Computed values

According to r2SCAN ΔSCF, Y on Hf's site next to interstitial H in HfZrO4 (space group Pc) (polar orthorhombic phase, Hf and Zr in alternate (001) planes, charge -2, atom: Y with 7 O at 2.23 to 2.43 Å and 1 H at 2.38 Å, part of the defect) (remark: such values missed their lab check, which had only other elements) has an Y 3d core-level shift with respect to Y_Hf in the -1 charge state of 0.11 eV, an initial-state Y 3d binding-energy shift with respect to the Y_Hf defect with charge -1 of 0.20 eV and a core-hole screening contribution to the Y 3d binding-energy shift with respect to substitutional Y_Hf with charge -1 of -0.09 eV.
According to PBEsol ΔSCF on r2SCAN geometries, S(O)–Y(Hf) in baddeleyite-type hafnium(IV) oxide (charge -1, on the O site with 3 Hf at 2.04 to 2.14 Å, atom: Y with 6 O at 2.16 to 2.36 Å and 1 S at 2.67 Å, part of the defect) (remark: such values missed their lab check, which had only other elements) has an Y 3d core-level shift with respect to Y_Hf in the -1 charge state of 0.06 eV.